DFT results

| formula | space group | system | functional | strain-induced change in total energy [meV atom⁻¹] | half-trace of the in-plane stress tensor (compression negative) [GPa] |
|---|---|---|---|---|---|
| WMoS4 | R3m | +1.5% biaxial strain in the (0001) plane | PET-OMat-S+D3(BJ) (machine-learned potential) | 6.228 | 3.779 |